First-principles data

Formula	Space group	Theory	Result
Li3SbS4	Pmn2_1	rev-vdW-DF2	cell volume per atom 22 A^3/atom
Na3SbO4	P2/c	r2SCAN meta-GGA	shear modulus 51 GPa; elastic modulus 127 GPa
Ti3Mo2Si3N	P6_3/mcm	PBEsol, at 300 K with vibrations	atomic volume at 300 K with phonon contributions (PBEsol) 13.30 A^3/atom
BiMg2VO6	Cmcm	r2SCAN meta-GGA	ΔHf -2.5 eV/atom
KLiBaH4	I4mm	rev-vdW-DF2	net magnetic moment μ 0.0 μB per atom
NdY2O3Br3	P-3m1	r2SCAN+rVV10	density 5.22 g cm⁻³
Li2AlGe3	P-4m2	r2SCAN meta-GGA	ΔHf -0.1 eV/atom
PbIn2Zr2S4	P-3m1	GGA-PBEsol	ΔHf -1.0 eV/atom